Calculated properties

An ordered monolayer of the carboxylic acid C19H38O2 (R-COOH → RCOO* + ½ H2, R = octadecyl) on clean Cu(100) (grafting density 4.51 molecules/nm², 2 per simulation cell) was studied in rev-vdW-DF2 (remark: this kind of calculation missed its lab check; such tilts were far too large), where its tail tilt ⟨θ⟩ from the surface normal equals 35.5 degrees.